Calculated properties

* monoclinic Al5 Cu3 Ru2 (110) in C2/m, 15.9 Å film: PBEsol nearest-neighbor distance averaged over all atoms 2.483 Å, separation of the film's two opposite outermost atomic planes 14.97 Å, smallest interatomic separation 2.432 Å
* monoclinic Mo1 P2 (100) in C2/m, 3.7 Å film: PBEsol DOS near EF (about ±0.2 eV) 0.642 states/eV per atom
* rhombohedral C2 Ge1 Si1 in R3m, neutral C self-interstitial, 28-atom cell: PBEsol displacement d_max of the most displaced host atom 0.660 Å
* trigonal As2 In3 P1 in P3m1: PBEsol average volume per atom 27 A^3/atom